First-principles data

| crystal | space group | system | method | remark | surface energy per unit area [J/m²] |
|---|---|---|---|---|---|
| Nb₂SC(0 1 0) | Imm2, no. 44 | slab thickness = 7.9 Å | PET-MAD-S 1.6 (machine-learned potential) | - | 2.39 |
| Ga2Al3PSb4 | R3m | (11-20) surface, 6.4 Å film | PET-OMat-S (machine-learned potential) | - | 0.51 |
| WGeSi(0 1 0) | Cmcm, no. 63 | slab thickness = 12.1 Å | PW91 | doubtful: it includes the strain energy of another functional's geometry | 1.75 |
| VPtSi(1 1 0) | F4̄3m, no. 216 | slab thickness = 4.1 Å | DFT-LDA | doubtful: it includes the strain energy of another functional's geometry | 2.23 |